First-principles data

According to r2SCAN+D3(BJ), trigonal Cd2Al2S2Se3 (P-3m1, #164) (at the lattice parameters of Mg2Al2S2Se3) has a conduction-band effective mass of 0.30 m0.
At the HSE06 level, orthorhombic MgZn5S6 (C222, #21) (at the lattice parameters of MgCd5S6) shows a conduction-band effective mass of 0.19 m0.